First-principles data

rSCAN predicts that trigonal C₂SiTi (P3m1, No. 156) (with the lattice vectors of HfSiC₂) has a computed VBM–CBM gap of 1.2 eV.
DFT-PBE gives Sc2Nb2AuAg (P-1) (C2/m order) a DOS within ~0.4 eV of EF of 0.795 states/eV per atom and a configurational energy (Cm ordering taken as zero) of -1.544 meV atom⁻¹.